Simulation summary

Sn substituting for Sb in a sheet of ScSbSeTe2 (1 in 7) was studied in DFT-PBEsol (remark: doubtful), where its work function equals 5.0 eV.